| formula | space group | case | method | remark | lowest Γ-point phonon frequency excluding acoustic modes (imaginary reported as negative) [1/cm] |
|---|---|---|---|---|---|
| Cu6SiO8 | F-43m | - | MACE-MPA-0 (machine-learned potential) | - | 27.99 |
| WZnAl2 | I-4m2 | external pressure of 10 GPa | PBEsol | - | 150.9 |
| MgScCu4 | F-43m | - | HISS | - | 108.2 |
| Ti2WNi | Fm-3m | +1.5% uniaxial strain along [001] | HSE06 | - | 189.4 |
| W2AlC | P6_3/mmc | - | PBEsol | - | 55.33 |
| TiGaSi | Cmcm | +1.6% uniaxial strain along [010] | HSE06 | - | 102.2 |
| MnRh2 | C2/m | - | r2SCAN | not the ground state | 118.5 |
| ScGeNO2 | Imma | - | MACE-MPA-0 (machine-learned potential) | - | -193.1 |